First-principles data

HfSe2Br2 (C2/m) by BEEF-vdW -> E_f -1.17 eV atom⁻¹
CdMg6S7 (R3m) by GGA-PBEsol -> mh* (harmonic average over directions) 0.617 m0, Hill-averaged shear modulus GH 18.03 GPa, VRH Young's modulus 49.02 GPa, C11 88.77 GPa, C12 45.91 GPa
RbSrCO3F (P-6m2) by GGA-PBEsol -> E_f -2.50 eV atom⁻¹
RbLaO2 (R-3m) by optB88-vdW (remark: doubtful) -> mh* (harmonic average over directions) 1.305 m0
Ba2CdF6 (P-3m1) by r2SCAN+D4 (remark: without LO-TO splitting) -> highest optical phonon frequency at Γ 447 cm^-1
WSi3C4 (Amm2), -1.5% biaxial strain in the (001) plane by HSE12s -> V/N 10.8 A^3/atom
ZnGaAlSO3 (P1) by MS-PBEl (remark: doubtful: it includes the strain energy of another functional's geometry) -> E_f -1.72 eV atom⁻¹
CsRb2InI6 (R3) by r²SCAN -> E_f -1.42 eV atom⁻¹
SrMgO2 (P4/nmm) by GGA-PBEsol -> mean electronic dielectric constant ε∞ 3.682, long-wavelength index of refraction (isotropic average) 1.919, refractive index difference ne − no 0.071
cadmium oxide (CdO) (Fm-3m), uniaxially strained by -0.8% along [001] by WC -> average DOS within approximately ±0.2 eV of the Fermi level 0.220 states/eV per atom, average Fermi velocity 2.291 10⁵ m/s
Ca2Co3Au (R-3m), (10-10) plane strained biaxially by +2% by r2SCAN+rVV10 -> average DOS within approximately ±0.2 eV of the Fermi level 0.587 states/eV per atom, spin polarisation of the electronic states near the Fermi level -57.41 %, maximum site-projected spin moment 1.718 μB
Cs2TeI4 (I4/mmm) by PET-MAD-S 1.6 (machine-learned potential) -> E_f -1.25 eV atom⁻¹
MoPd4 (R-3m) by HSE -> calculated electronic band gap 0.00 eV
TiCoAl (I4mm) by LDA -> lowest ω_opt(Γ) (< 0 if imaginary) 195.2 cm^-1
SrCa2PbTeSe3 (Pm) by G0W0+BSE -> 589 nm refractive index with excitonic contributions included 2.862
SrCoRuGe2 (I-4m2) by r2SCAN+rVV10 -> average DOS within approximately ±0.2 eV of the Fermi level 0.492 states/eV per atom
Lu2TaNbSe8 (C2) by rev-vdW-DF2 (remark: doubtful: it includes the strain energy of another functional's geometry) -> E_f -1.04 eV atom⁻¹
Sr2TeBr2 (R-3m), uniaxially strained by +1.5% along [0001] by HSE06+D3 -> V/N 38.1 A^3/atom
NbMoSSe3 (P3m1) by HSE06+D3(BJ) -> E_f -0.90 eV atom⁻¹
MgThN2 (Pmmn) by GGA-PBEsol -> incompressibility 104 GPa
Ca4H7F (P-43m) by MS2 -> average electron effective mass 0.63 m0
BaTa2S6 (P-31m) by SevenNet-l3i5 (machine-learned potential) -> C44 9.30 GPa, νH 0.367, isotropic aggregate VP 3.259 km/s, transverse wave speed cT in a polycrystalline solid 1.494 km/s, ΘD (elastic) 167.8 K
Ti2AgNiAl2 (P-6m2) by GGA-PBEsol -> lowest ω_opt(Γ) (< 0 if imaginary) 90.51 cm^-1
Ta2Nb2CN (Imm2), on the lattice of Ta2Mo2CN by HSE -> calculated electronic band gap 0.00 eV